Calculated properties

Crystal, Space group, Case, Functional, Remark, Result, observed
ZrTi3N4, Pm-3m, "neutral Zr vacancy, 32-atom cell", DFT-PBE, -, density of states within about 0.4 eV of the Fermi level 0.402 states/eV per atom, -
TaTi₂Si₃C₆, "P3m1, No. 156", -, DFT (r2SCAN), doubtful, density of states within about 0.4 eV of the Fermi level 0.167 states/eV per atom, -
corundum vanadium(III) oxide, "R3̄c, No. 167", -, AM05, -, density of states within about 0.4 eV of the Fermi level 0.537 states/eV per atom; spin polarisation near the Fermi level 18.59 %; largest spin moment on one atom 0.994 μB, ordered moment 1.2 μB (for V)
ordered Sn₀.₃₇₅Si₀.₁₂₅Ge₀.₅, "P4̄3m, No. 215", -, optB88-vdW, -, density of states within about 0.4 eV of the Fermi level 0.074 states/eV per atom, -
ordered Hf₀.₅Zr₀.₅N, "P6̄m2, No. 187", -, vdW-DF, -, density of states within about 0.4 eV of the Fermi level 0.242 states/eV per atom, -
SnSi3C2Ge2, Pmm2, "B substituting for C (next to 4 Si), 1 in 8", DFT-PBEsol, -, density of states within about 0.4 eV of the Fermi level 0.238 states/eV per atom, -
B2 AgCd, -, -, DFT (r2SCAN), -, density of states within about 0.4 eV of the Fermi level 0.271 states/eV per atom, -
ordered Hf₀.₂₅Zr₀.₇₅N, "P3̄m1, No. 164", -, DFT-PBE, -, density of states within about 0.4 eV of the Fermi level 0.255 states/eV per atom, -
MnFe₂Co₆Si₃, "I4/mmm, No. 139", "neutral manganese-on-cobalt antisite defect (Mn_Co) (next to 2 Fe, 2 Mn and 4 Si), 24-site supercell", DFT-PBE, -, density of states within about 0.4 eV of the Fermi level 0.563 states/eV per atom; spin polarisation near the Fermi level -3.59 %; net spin moment of the cell 31.26 μB; largest spin moment on one atom 2.941 μB, -
ZrFePdSi₂, "I4̄m2, No. 119", "sodium atom occupying a zirconium lattice site (Na_Zr), 1 of 5 replaced", DFT-PBE, -, density of states within about 0.4 eV of the Fermi level 0.604 states/eV per atom, -
vacancy-ordered double perovskite Rb₂WCl₆, "Fm3̄m, No. 225", "neutral rubidium vacancy defect (v_Rb), 36-site supercell", r2SCAN+SOC, "doubtful: the average over energy may be far from the value at the Fermi level itself, and can even change the other way", density of states within about 0.4 eV of the Fermi level 0.654 states/eV per atom, -
TiMoAl₆, "C2/m, No. 12", "neutral aluminum vacancy defect (v_Al) (next to 8 Al, 2 Mo and 2 Ti), 24-site supercell", r2SCAN+rVV10, -, density of states within about 0.4 eV of the Fermi level 0.358 states/eV per atom, -
SrAl4, I4/mmm, "Ge substituting for Al (5-fold site), 12.5% Ge", DFT-PBE, -, density of states within about 0.4 eV of the Fermi level 0.353 states/eV per atom, -
TaTi3Si4, Pmmm, "Sn substituting for Si (site 2 of 2), 25% Sn", AM05, -, density of states within about 0.4 eV of the Fermi level 0.633 states/eV per atom, -
ordered Sn₀.₄Si₀.₁Ge₀.₅, "Imm2, No. 44", "antimony atom occupying a tin lattice site (Sb_Sn) (site 2 of 4), doped with 5% antimony", PW91, -, density of states within about 0.4 eV of the Fermi level 0.126 states/eV per atom, -
hafnium monocarbide (HfC), "P6₃/mmc, No. 194", "neutral interstitial copper (Cuᵢ), 32-site supercell", DFT-PBE, -, density of states within about 0.4 eV of the Fermi level 0.113 states/eV per atom, -
Nb₂Mo₄IrPt, "Pm, No. 6", -, DFT (LDA), -, density of states within about 0.4 eV of the Fermi level 1.033 states/eV per atom, -
Hf₃Ti₃NiAl₂, "Amm2, No. 38", -, DFT-PBE, -, density of states within about 0.4 eV of the Fermi level 1.012 states/eV per atom, -
TaMoN₂, "P3̄m1, No. 164", "phosphorus atom occupying a nitrogen lattice site (P_N) (site 2 of 2), doped with 4.17% phosphorus", DFT-PBEsol, -, density of states within about 0.4 eV of the Fermi level 0.416 states/eV per atom, -
GaAl₅As₆, "C2/m, No. 12", "neutral arsenic self-interstitial (Asᵢ), 36-site supercell", PBE+D4, -, density of states within about 0.4 eV of the Fermi level 0.225 states/eV per atom, -
Ti3Cr2N5, C2/m, -, TPSS, -, density of states within about 0.4 eV of the Fermi level 0.367 states/eV per atom; spin polarisation near the Fermi level -26.56 %; largest spin moment on one atom 2.239 μB, -
NbWTeS3, -, sheet, PW91, doubtful, density of states within about 0.4 eV of the Fermi level 0.509 states/eV per atom, -
TaW2MoS8, P3m1, "neutral W vacancy (site 2 of 2), 36-atom cell", PBE+D3(BJ), -, density of states within about 0.4 eV of the Fermi level 0.223 states/eV per atom, -
Ag₃Li₃Ga₂, "P6̄m2, No. 187", -, DFT-PBEsol, -, density of states within about 0.4 eV of the Fermi level 0.342 states/eV per atom, -